Computed values

We ran r²SCAN on Hf2HgSnB3 [P-3m1] and found that its net magnetization is 0.00 Bohr magnetons per atom.

We ran r²SCAN+rVV10 on Cs₇TlSbTe₄F₂₃ [P1] and found that its net magnetization is 0.00 Bohr magnetons per atom.

We ran r²SCAN on Ag8Al7TcF32 [P-1] and found that its net magnetization is 0.08 Bohr magnetons per atom.

When MgPt₂Te₂ [R-3m] is calculated with r²SCAN, the net magnetization is 0.00 Bohr magnetons per atom.